molybdenum trioxide (MoO3), two-dimensional crystal
functional: HSE06@PBE
computed E_gap: 3.2 eV

Cu3Mg3P4 [P-43m]
functional: DFT-PBE
computed E_gap: 0.0 eV

CdZnS2 [P3m1], -1.2% uniaxial strain along [0001]
functional: DFT-PBEsol
computed E_gap: 1.4 eV

hexagonal pentaniobium trisilicide, at 6 GPa
functional: DFT-PBE
computed E_gap: 0.0 eV
measured: Nb5Si3 (I4/mcm) at ambient pressure: band gap 0 eV (metallic, no gap)